Task: estimate the r2SCAN+rVV10 result for the (40-41) PN5S3F2 surface [No. 160].
Answer: surface energy σ 0.14 J/m²

Q: What does r2SCAN meta-GGA give for the (001) TiHfSi surface [No. 139]?
A: The surface energy σ is 2.02 J/m².

Task: estimate the r2SCAN meta-GGA result for the (031) surface of Sn3GeO8 [Immm] (remark: may be polar).
Answer: surface energy σ 1.51 J/m²

Task: estimate the r2SCAN meta-GGA result for the (102) GaInO2 surface [No. 61].
Answer: surface energy σ 0.55 J/m²